## ScPd3B (space group Pm-3m)
r2SCAN results
formation energy per atom: -0.5 eV atom⁻¹

## Te2 Tl1 (space group P-3m1, trigonal)
r2SCAN+rVV10 results
formation energy per atom: 0.0 eV atom⁻¹

## Al1 O4 W1 (space group C2/m, monoclinic)
r2SCAN results
formation energy per atom: -2.6 eV atom⁻¹

## S3 Sn1 Zr1 (space group Pnma, orthorhombic)
HSE06+D3 results
formation energy per atom: -1.3 eV atom⁻¹

## Cd1 In1 Li1 (space group P-6m2, hexagonal)
r2SCAN results
formation energy per atom: -0.2 eV atom⁻¹

## Ba1 Ge2 Hg1 Se6 (space group P1, triclinic)
PBE results
formation energy per atom: -0.6 eV atom⁻¹

## Ca3 N2 P2 Sr3 (space group R32, rhombohedral)
PBEsol results
formation energy per atom: -1.0 eV atom⁻¹

## Ge2 H1 N3 (space group Cmc2_1, orthorhombic)
r2SCAN results
formation energy per atom: -0.2 eV atom⁻¹

## K2 Pd5 Se6 (space group R-3m, rhombohedral)
r2SCAN results
formation energy per atom: -0.6 eV atom⁻¹

## Al2 Ce5 Ru3 (space group I2_13, cubic)
r2SCAN results
formation energy per atom: -0.5 eV atom⁻¹

## CaMgIn (space group P-62m)
r2SCAN results
formation energy per atom: -0.4 eV atom⁻¹

## WNiB2 (space group Pmma)
r2SCAN results
formation energy per atom: -0.2 eV atom⁻¹

## Ge1 Se1 Te3 Zr1 (space group P2_1/m, monoclinic)
r2SCAN+rVV10 results
formation energy per atom: -0.7 eV atom⁻¹

## ScRhGe (space group Pnma)
r2SCAN+rVV10 results
formation energy per atom: -1.1 eV atom⁻¹

## Cs1 K4 Sb1 Te1 (space group P4/mmm, tetragonal)
r2SCAN+rVV10 results
formation energy per atom: -0.8 eV atom⁻¹

## Bi2 Cl9 Rb3 (space group P321, trigonal)
r2SCAN results
formation energy per atom: -1.7 eV atom⁻¹

## B1 F2 K1 O1 (space group P2_1/c, monoclinic)
r2SCAN+rVV10 results
formation energy per atom: -3.0 eV atom⁻¹

## Au2 S8 Zn7 (space group F-43m, cubic)
r2SCAN results
formation energy per atom: -0.6 eV atom⁻¹

## Si1 Te1 Zr1 (space group P4/nmm, tetragonal)
optB86b-vdW results
formation energy per atom: -0.8 eV atom⁻¹

## Cl6 Hg2 Sn1 (space group R-3, rhombohedral)
r2SCAN+rVV10 results
formation energy per atom: -1.0 eV atom⁻¹

## K1 Na5 Te3 (space group I-4m2, tetragonal)
r2SCAN+rVV10 results
formation energy per atom: -1.1 eV atom⁻¹

## Ag1 Cr1 Te2 (space group R3m, rhombohedral)
r2SCAN+rVV10 results
formation energy per atom: -0.3 eV atom⁻¹

## PbTa2Te4 (space group R-3m)
r2SCAN+rVV10 results
formation energy per atom: -0.4 eV atom⁻¹

## P1 S1 Sn2 (space group P4/mmm, tetragonal)
r2SCAN results
formation energy per atom: -0.2 eV atom⁻¹